crystal, system, method, remark, result, observed
film of Sn(100) on baddeleyite-type ZrO2(111), -, r2SCAN+rVV10 with HSE06 band edges, -, electron barrier 1.23 eV, -
P63/mmc Ta3AlC2(0001) on P63/mmc Pm(0001), -, r2SCAN+rVV10, -, work of separation 3.09 J/m²; shortest distance across 3.02 Å; contact potential 1.68 eV, -
Im-3 IrAs3(110) on F-43m TiPtGe(110), -, r2SCAN+rVV10 with HSE06 band edges, -, valence offset (film less substrate) 0.78 eV; conduction offset (film less substrate) 0.00 eV, -
WSi2(110)/Si(111) contact with As dopant atoms on interfacial Si sites, 1.95×10¹⁴/cm², HSE06, an idealized interface; the same calculation in r2SCAN failed its lab check, shift of the electron barrier (doped less clean) -0.33 eV, -
film of orthorhombic Ni3B(001) on triclinic HfZrO4(101) [baddeleyite (-101)], -, r2SCAN+rVV10 with HSE06 band edges, this method failed a lab check: a barrier's change between two metals on one substrate, electron barrier 1.56 eV; hole barrier 3.81 eV, -
interface between IrSn and 3C-SiC(110), -, r2SCAN with HSE06 band edges, this method failed its lab check, electron barrier 0.82 eV; hole barrier 1.40 eV, -
amorphous Al2Hf2O7 on monolayer WS2, -, dielectric-dependent PBE0, a learned potential made the glass; this method failed its lab check, calculated insulator gap 6.642 eV, -
interface between ScPd2Ga and AlGaAs2(001), -, r2SCAN with HSE06 band edges, this method failed its lab check, electron barrier 0.79 eV; hole barrier 0.95 eV, -
a-Sr2Y2O5 on top of 4H-SiC, -, dielectric-dependent PBE0, a learned potential made the glass, calculated insulator gap 5.107 eV, -
Fm-3m Ir(110) on P31c Si3N4(10-10), -, r2SCAN+rVV10, this method failed a lab check: work of separation, work of separation 3.06 J/m², -
tetragonal AgInSe2(110)/cubic GaSb(110), -, r2SCAN+rVV10, -, work of separation 1.10 J/m²; shortest distance across 2.45 Å; interface dipole 0.34 eV, -
cubic Pb(110)/cubic Bi12GeO20(110), -, r2SCAN+rVV10, this method failed a lab check: work of separation, work of separation 0.54 J/m², -
"interface between Ni2Si and Si(111), with segregated Se", -, r2SCAN with HSE06 band edges, this method failed its lab check, electron barrier 0.39 eV; hole barrier 0.73 eV, -
cubic Fe(110)/orthorhombic LaCrO3(100), -, r2SCAN+rVV10, this method failed a lab check: work of separation, work of separation 2.03 J/m², -
film of Cd(0001) on Li3PO4(110), -, r2SCAN+rVV10 with HSE06 band edges, -, electron barrier 4.66 eV, -
a-ZrO2/Sb3Ag interface, -, r²SCAN, a learned potential made the glass; this method failed a lab check: effective work function on HfO₂, effective work function 4.689 eV, -
interface between Au and GaAs(110), -, r2SCAN with HSE06 band edges, this method failed a lab check: a barrier's change between two contacts on one III–V crystal; this method failed a lab check: a barrier's change between two nitrides or other such compounds on Si or Ge, electron barrier 0.82 eV; hole barrier 0.41 eV, "Au on GaAs: Schottky barrier for electrons = 0.93 eV ((-1-1-1) face, 300 K, n-type, CE surface, I-V), Schottky barrier for holes = 0.42 eV (300 K, typical value, clean interface, zero field)"
orthorhombic SrCaSn(100)/cubic InSb(111)A, -, r2SCAN+rVV10, -, work of separation 0.98 J/m²; shortest distance across 2.96 Å, -
R-3 YI3(0001) on P21/c XeF4(100), -, r2SCAN+rVV10 with HSE06 band edges, -, valence offset (film less substrate) 2.93 eV; conduction offset (film less substrate) 1.66 eV, -
R32 Ni3Se2(01-12) on Fd-3m Gd2Ti2O7(110), -, r2SCAN+rVV10, this method failed a lab check: work of separation, work of separation 0.37 J/m², -
"a-ZrO2/crystalline Zr3VN4 interface, interfacial oxygen 2 nm⁻²", -, r2SCAN with HSE06 band edges, a learned potential made the glass; doubtful, hole barrier 4.001 eV, -
cubic ScNiSb(110)/rhombohedral LaAlO3(11-20) interface, -, r2SCAN+rVV10 with HSE06 band edges, -, valence offset (film less substrate) 4.53 eV; conduction offset (film less substrate) -0.35 eV, -
interface between TiNi2Ga and AlGaN2(000-1), -, r²SCAN, -, interface energy 0.46 J/m², -
hexagonal Ti2AlC(0001)/hexagonal NbN(10-11), -, r2SCAN+rVV10, -, work of separation 3.86 J/m²; shortest distance across 2.42 Å; contact potential 1.12 eV, -
"a-ZrO2/crystalline Pt3Ru interface, interfacial oxygen 4.5 nm⁻²", -, r²SCAN, a learned potential made the glass; this method failed its lab check, effective work function 5.641 eV, -
monoclinic Al2O3(100)/hexagonal Ru(10-10), -, r2SCAN+rVV10, an idealized interface; this method failed its lab check, inverse interface capacitance with frozen ions -0.1 m²/F; added equivalent oxide thickness with frozen ions -0.1 Å, -
single-layer ZrSe2 contacted by HfTe2, -, r2SCAN+rVV10, -, unrelaxed work of separation 0.245 J/m²; spacing 3.505 Å; work function of the contact 4.860 eV; change of vacuum level on adding the sheet 0.344 eV, -
R-3c InF3(01-12) on P42/mnm MnF2(101), -, r2SCAN+rVV10 with HSE06 band edges, -, valence offset (film less substrate) -3.02 eV; conduction offset (film less substrate) -1.40 eV, -
Mg3La on AlN(10-10), -, r²SCAN, -, interface energy 1.41 J/m², -
AlAs0.3125P0.6875/AlAs0.75P0.25 on AlAs0.3125P0.6875(001), -, HSE06 + spin-orbit coupling, -, electron barrier from the first layer into the second 0.046 eV; hole barrier from the first layer into the second -0.286 eV; calculated first layer's gap 2.094 eV; calculated second layer's gap 1.854 eV, -
"tetragonal AlGaAs2(100) [zincblende (110)]/tetragonal AlInP2(112) [zincblende (110)] interface, fit 3", -, r2SCAN+rVV10 with HSE06 band edges, not checked against measurements, valence offset (film less substrate) 0.45 eV; conduction offset (film less substrate) 0.01 eV, -
cubic VRh3(110)/cubic LaSn3(110), -, r2SCAN+rVV10, -, work of separation 3.76 J/m²; shortest distance across 2.56 Å; contact potential -0.08 eV, -